DFT results

Q: What does RPA on RPBE's orbitals, for r²SCAN's lowest face give for Ba₂(O₂)F₂ (space group C2/m)?
A: The RPA surface energy is 0.40 J/m^2.

Q: What does r²SCAN give for a Mg₄TeO₇(111) slab (space group F-43m) (remark: may be polar)?
A: The surface energy per unit area is 0.97 J/m^2.

Task: estimate the r²SCAN result for the (110) surface of NbGe (niobium germanide) (space group P2₁3).
Answer: surface energy per unit area 1.67 J/m^2

Task: estimate the optB86b-vdW result for Fe2P-type Pt₂Ge (space group P-62m).
Answer: calculated energy band gap 0.00 eV

Task: estimate the r²SCAN+rVV10 result for Ge₃Te₄ (space group R-3m).
Answer: K_0 38 GPa

Task: estimate the r²SCAN result for Zr₇GeV₁₆O₅₆ (space group R-3).
Answer: mass density 2.97 g cm⁻³, signed distance to the hull of all other phases (positive above) 4 meV per atom and atomization energy per atom 6.28 eV/atom

Task: estimate the r²SCAN result for Mn₇Fe intermetallic (space group Fm-3m).
Answer: V/N 13.5 Å3/atom

Q: What does r²SCAN+rVV10 give for GeTe2 (space group P21/c)?
A: The exfoliation energy per unit area is 14.5 meV Å⁻².